[PBEsol + defect scattering theory] cubic Al (Fm-3m), substitutional platinum (Pt(Al)): residual resistivity per atomic percent in the dilute limit = 2.91 μΩ cm per at.%